DFT results

Compound; Symmetry; experiment; Theory; Result
VOBrCl; C2; -; r²SCAN+U+rVV10; volume 20 Å³ per atom
Ce3Rh2Ge2; Pbcm, orthorhombic; -; DFT-r2SCAN; magnetic moment 0.0 μB per atom
La2NiGeO6; P21/c, monoclinic; -; r²SCAN+U shifted to the HSE06 gap; "refractive index at long wavelengths 2.08; electronic permittivity 4.31; refractive index at 589 nm 2.11; birefringence at long wavelengths 0.028; birefringence at 589 nm 0.029; Abbe number 41"
Rb2PtAs2S6; P-3; -; r²SCAN+rVV10; "electron density of states mass 4.4 m_e; effective density of conduction states at 300 K 2.3e+20 per cm³; distance to the next conduction band 0.75 eV; hole mass 1.8 m_e; hole density of states mass 1.9 m_e; effective density of valence states at 300 K 6.6e+19 per cm³"
Ga4Sb2O9; Pbam, orthorhombic; -; DFT-HSE06; "theoretical least direct gap 4.12 eV; theoretical band gap with spin-orbit coupling 4.04 eV; theoretical least direct gap with spin-orbit coupling 4.11 eV"
Mg5BiSb2; Immm, orthorhombic; -; r²SCAN+rVV10; "states at the Fermi level per eV per atom of its element (Bi 6s) 0.004; states at the Fermi level per eV per atom of its element (Bi 6p) 0.42; states at the Fermi level per eV per atom of its element (Sb 5s) 0.010; states at the Fermi level per eV per atom of its element (Sb 5p) 0.24"
K2TiOS2; C2/c, monoclinic; -; r²SCAN shifted to the HSE06 gap; "theoretical onset above band gap 0.03 eV; onset of direct absorption at 10 per μm 2.69 eV; direct absorption at 589 nm 0.00 per μm; efficiency of an ideal solar cell 0.5 μm thick by direct absorption 10.5 %"
BaGdAgTe2Se; Cmcm, orthorhombic; -; r²SCAN+rVV10 shifted to the HSE06 gap; "refractive index at long wavelengths 2.77; electronic permittivity 7.70; refractive index at 589 nm 3.10; birefringence at long wavelengths 0.068; birefringence at 589 nm 0.072; onset of direct absorption at 1 per μm 1.86 eV"
Y6Mg5In; Cmmm, orthorhombic; -; DFT-r2SCAN; "elastic constant (C11) 99.8 GPa; elastic constant (C12) 2.8 GPa; elastic constant (C13) 39.3 GPa; elastic constant (C22) 100 GPa; elastic constant (C23) 37.7 GPa; elastic constant (C33) 65.4 GPa"
Ni8Zn36Ga5; P-43m, cubic; density = 7.6 g/cm³ (cubic, X-ray diffraction); DFT-r2SCAN; "shear modulus 65.7 GPa; Young's modulus 166 GPa; Poisson ratio 0.26; density 7.93 g/cm³; hydrostatic bulk modulus 115 GPa; universal anisotropy index 0.19"
Ti2Ni3CuAl2; P3m1, trigonal; -; DFT-r2SCAN; volume 13 Å³ per atom
C16H10CuN12; P-1, triclinic; -; DFT-HSE06; sizes of the largest moments within atomic spheres (Cu) 0.75 μB